Q: What does DFT-HSE06 give for an O vacancy in a stack of orthorhombic Hf0.5Zr0.5O2 between TiN(111) electrodes (o-Hf₀.₅Zr₀.₅O₂, interface 2, distance to outer electrode plane 8.6 Å, first shell 2 Hf + 1 Zr, 6.3×10¹³/cm²) (remark: one site in one model; includes a false magnetism of the electrode; not checked against measurements)?
A: The formation energy at the electrode's Fermi level (against O2 molecules) is 6.42 eV, the scavenging energy to move this site's O into the electrode (negative if favourable) (between the electrode's inner atoms) is 7.71 eV, the scavenging energy to move this site's O into the electrode (negative if favourable) (in a vacancy of N that the electrode already has) is 2.05 eV and the energy to move this site's O to the nearer interface (negative if favourable) is 0.93 eV.